First-principles data

With binary-encounter-Bethe (BEB) theory on Hartree-Fock orbitals with an ωB97M-V threshold, we obtain for gaseous BH(OH)2 (name: dihydroxyborane) (remark: not checked against measurements) a total electron impact ionisation cross-section at 15 eV of 0.347 Å², a total electron impact ionisation cross-section at 20 eV of 1.29 Å², a total electron impact ionisation cross-section at 30 eV of 3.10 Å², a total electron impact ionisation cross-section at 50 eV of 4.82 Å², a total electron impact ionisation cross-section at 70 eV of 5.41 Å² and a total electron impact ionisation cross-section at 100 eV of 5.52 Å². With binary-encounter-Bethe (BEB) theory on Hartree-Fock orbitals with an ωB97M-V threshold, we obtain for gaseous VF5 (name: vanadium pentafluoride) (remark: not checked against measurements; its ionization threshold is unsure; Hartree-Fock's electronic state may differ from DFT's) a total electron impact ionisation cross-section at 15 eV of 0.00414 Å², a total electron impact ionisation cross-section at 20 eV of 0.477 Å², a total electron impact ionisation cross-section at 30 eV of 2.63 Å², a total electron impact ionisation cross-section at 50 eV of 5.28 Å², a total electron impact ionisation cross-section at 70 eV of 6.55 Å² and a total electron impact ionisation cross-section at 100 eV of 7.31 Å². Calculations on gaseous MoO2Cl2 (name: dichlorodioxomolybdenum) with binary-encounter-Bethe (BEB) theory on Hartree-Fock orbitals with an ωB97M-V threshold (remark: not checked against measurements; Hartree-Fock's electronic state may differ from DFT's) yield a total electron impact ionisation cross-section at 15 eV of 0.544 Å², a total electron impact ionisation cross-section at 20 eV of 2.87 Å², a total electron impact ionisation cross-section at 30 eV of 6.63 Å², a total electron impact ionisation cross-section at 50 eV of 10.1 Å², a total electron impact ionisation cross-section at 70 eV of 11.1 Å² and a total electron impact ionisation cross-section at 100 eV of 11.2 Å². With binary-encounter-Bethe (BEB) theory on Hartree-Fock orbitals with an ωB97M-V threshold, we obtain for gaseous GaF2(OH) (name: difluoro(hydroxo)gallium) (remark: not checked against measurements) a total electron impact ionisation cross-section at 15 eV of 0.104 Å², a total electron impact ionisation cross-section at 20 eV of 0.817 Å², a total electron impact ionisation cross-section at 30 eV of 2.63 Å², a total electron impact ionisation cross-section at 50 eV of 4.64 Å², a total electron impact ionisation cross-section at 70 eV of 5.55 Å² and a total electron impact ionisation cross-section at 100 eV of 6.00 Å². With binary-encounter-Bethe (BEB) theory on Hartree-Fock orbitals with an ωB97M-V threshold, we obtain for gaseous CF3CH2CF3 (name: 1,1,1,3,3,3-hexafluoropropane) (remark: not checked against measurements; its ionization threshold is unsure) a total electron impact ionisation cross-section at 15 eV of 0.0429 Å², a total electron impact ionisation cross-section at 20 eV of 0.606 Å², a total electron impact ionisation cross-section at 30 eV of 3.46 Å², a total electron impact ionisation cross-section at 50 eV of 7.27 Å², a total electron impact ionisation cross-section at 70 eV of 9.06 Å² and a total electron impact ionisation cross-section at 100 eV of 10.0 Å². With binary-encounter-Bethe (BEB) theory on Hartree-Fock orbitals with an ωB97M-V threshold, we obtain for gaseous PO2Cl (name: chlorodioxophosphorus) (remark: not checked against measurements) a total electron impact ionisation cross-section at 15 eV of 0.214 Å², a total electron impact ionisation cross-section at 20 eV of 1.54 Å², a total electron impact ionisation cross-section at 30 eV of 4.03 Å², a total electron impact ionisation cross-section at 50 eV of 6.44 Å², a total electron impact ionisation cross-section at 70 eV of 7.24 Å² and a total electron impact ionisation cross-section at 100 eV of 7.38 Å². Calculations on gaseous TiHF3 (name: trifluorohydridotitanium) with binary-encounter-Bethe (BEB) theory on Hartree-Fock orbitals with an ωB97M-V threshold (remark: not checked against measurements; Hartree-Fock's electronic state may differ from DFT's) yield a total electron impact ionisation cross-section at 15 eV of 0.188 Å², a total electron impact ionisation cross-section at 20 eV of 0.763 Å², a total electron impact ionisation cross-section at 30 eV of 2.63 Å², a total electron impact ionisation cross-section at 50 eV of 4.57 Å², a total electron impact ionisation cross-section at 70 eV of 5.43 Å² and a total electron impact ionisation cross-section at 100 eV of 5.87 Å².